Computed values

Formula & Symmetry & Case & Functional & Remark & Result \\
\hline
tetragonal Sn$_{2}$YTlO$_{6}$ & #121 & - & DFT (LDA) & doubtful: it includes the strain energy of another functional's geometry & ΔH$_{f}$ -2.03 eV/atom \\
tetragonal GeSiO$_{4}$ & #113 & +2% (001) biaxial strain, out-of-plane dimension fixed & DFT-PBEsol & - & hole conductivity effective mass (directional harmonic mean) 1.312 m_e; elastic strain energy 9.872 meV atom⁻¹; ⟨σ$_{∥}$⟩ (tension positive) 9.197 GPa \\
trigonal Ni$_{5}$Co$_{6}$Fe & #156 & - & DFT-PBE & - & total magnetic moment per atom 1.30 μB/atom \\
Co3NiGe2Si2 & Pm & - & PET-OMat-S (machine-learned potential) & - & ΔH$_{f}$ -0.37 eV/atom \\